First-principles data

Ta2O5 [#25] by PBEsol => energy of formation -2.82 eV/atom; vs measured: Ta2O5 (phase not stated): formation enthalpy -2050 kJ/mol (298 K)
ordered AlAs0.5Sb0.5 [#156] by r²SCAN => volume 26.1 Å³/atom
Li6In5Al [P3m1] by PBEsol => density of states within about 0.4 eV of the Fermi level 0.190 states/eV per atom
Mg2HgSeTe2 [I-4m2] by MACE-MPA-0 (machine-learned potential) => shear modulus (Hill average) 14.31 GPa, Young's modulus (Hill average) 37.96 GPa, elastic constant C11 60.16 GPa, elastic constant C12 19.19 GPa, elastic constant C13 30.13 GPa, elastic constant C33 48.29 GPa